Computed values

We ran DFT-PBEsol on PtNi<sub>3</sub>SiGe<sub>3</sub> (space group Pm, no. 6) and found that its lattice parameter a is 5.362 Å, its b is 3.476 Å, its lattice parameter c is 5.821 Å, its density is 9.447 g/cm^3, its average nearest-neighbor distance is 2.342 Å and its lattice angle β of the conventional cell is 90.03 °. We ran DFT-PBE on ZrTiSi2 (space group Pmn21) (-4.5% biaxial strain in the (001) plane) and found that its lattice parameter a is 3.560 Å, its b is 6.467 Å, its lattice parameter c is 5.318 Å, its density is 5.297 g/cm^3, its average nearest-neighbor distance is 2.475 Å and its d<sub>min</sub>(Si–first shell) is 2.379 Å. When Ti3VC2N2 (space group R-3m) (+0.8% uniaxial strain along [0001]) is calculated with DFT-PBE, the lattice parameter a is 2.998 Å, the lattice parameter c is 29.66 Å, the density is 5.322 g/cm^3, the average nearest-neighbor distance is 2.115 Å, the d<sub>min</sub>(C–first shell) is 2.102 Å and the distance from C to its farthest first-shell neighbor is 2.122 Å. We ran DFT-PBEsol on layered perovskite Rb<sub>2</sub>MnF<sub>4</sub> and found that its lattice parameter a is 4.213 Å, its lattice parameter c is 13.73 Å, its density is 4.114 g/cm^3, its average nearest-neighbor distance is 2.290 Å, its d<sub>min</sub>(Mn–first shell) is 2.094 Å and its distance from Mn to its farthest first-shell neighbor is 2.106 Å. When it is measured, a = 4.229 Å (K2NiF4 type, single crystal, 300 K, X-ray diffraction) and the density is 3.987 g/cm³ (K2NiF4 type, X-ray density). We ran DFT (r2SCAN) on HgTe (space group F-43m) and found that its lattice parameter a is 6.578 Å, its density is 7.657 g/cm^3 and its average nearest-neighbor distance is 2.849 Å. Experiment gives HgTe (F-43m) a = 6.46 Å (sphalerite, 298 K) and a density of 8.1 g/cm³. When ordered W<sub>0.5</sub>Mo<sub>0.5</sub>Te<sub>2</sub> (space group P2<sub>1</sub>/m, no. 11) (+1.2% isotropic strain within the (001) plane) is calculated with rVV10, the lattice parameter a is 6.465 Å, the b is 3.604 Å, the lattice parameter c is 13.97 Å, the density is 8.066 g/cm^3, the average nearest-neighbor distance is 2.789 Å and the d<sub>min</sub>(Te–first shell) is 2.743 Å. We ran DFT-PBE on NaSrP (space group P-62m, no. 189) (+0.5% isotropic strain within the (0001) plane) and found that its lattice parameter a is 7.738 Å, its lattice parameter c is 4.487 Å, its density is 3.032 g/cm^3, its average nearest-neighbor distance is 3.031 Å, its d<sub>min</sub>(Na–first shell) is 2.922 Å and its distance from Na to its farthest first-shell neighbor is 3.576 Å. We ran rev-vdW-DF2 on Nb<sub>2</sub>W<sub>2</sub>Se<sub>5</sub>Te<sub>3</sub> (space group P3m1, no. 156) (+0.5% isotropic strain within the (0001) plane) and found that its lattice parameter a is 3.479 Å, its lattice parameter c is 26.53 Å, its density is 7.948 g/cm^3, its average nearest-neighbor distance is 2.630 Å, its d<sub>min</sub>(W–first shell) is 2.567 Å and its distance from W to its farthest first-shell neighbor is 2.741 Å. When Cs<sub>2</sub>SnBr<sub>3</sub>I<sub>3</sub> (space group Fmm2, no. 42) is calculated with DFT-PBE, the lattice parameter a is 11.61 Å, the b is 11.70 Å, the lattice parameter c is 11.77 Å, the density is 4.174 g/cm^3 and the average nearest-neighbor distance is 3.066 Å. We ran DFT-PBEsol on Cd<sub>7</sub>S<sub>5</sub>Se<sub>2</sub> (space group R3m, no. 160) and found that its lattice parameter a is 4.174 Å, its lattice parameter c is 71.66 Å, its density is 5.091 g/cm^3 and its average nearest-neighbor distance is 2.545 Å. We ran DFT-PBEsol on PbSnTi<sub>2</sub>O<sub>6</sub> (space group P4/mmm, no. 123) and found that its lattice parameter a is 3.909 Å, its lattice parameter c is 7.818 Å, its density is 7.193 g/cm^3 and its average nearest-neighbor distance is 2.113 Å. When InGaAlN<sub>3</sub> (space group Imm2, no. 44) (+2.4% isotropic strain within the (001) plane) is calculated with DFT-PBEsol, the lattice parameter a is 3.335 Å, the b is 3.337 Å, the lattice parameter c is 13.49 Å, the density is 5.608 g/cm^3, the average nearest-neighbor distance is 1.978 Å and the d<sub>min</sub>(N–first shell) is 1.926 Å.